- MgNiSi (magnesium nickel silicide) in P4_122, spin-paired calculation: DFT (r2SCAN) V/N 13.4 Å³ per atom